compound; space group; theory; remark; result
CuAl5; No. 167; LDA; doubtful; density of states within about 0.4 eV of the Fermi level 0.437 states/eV per atom
HfZr2NbSe8; No. 25; AM05; doubtful; density of states within about 0.4 eV of the Fermi level 0.384 states/eV per atom
MoNb7N8; No. 47; vdW-DF-C09; -; density of states within about 0.4 eV of the Fermi level 0.529 states/eV per atom
ordered Ta0.25Nb0.75Se2; No. 10; GFN1-xTB (tight binding); -; "density of states within about 0.4 eV of the Fermi level 0.909 states/eV per atom; shear modulus (Hill average) 16.97 GPa; Young's modulus (Hill average) 46.16 GPa"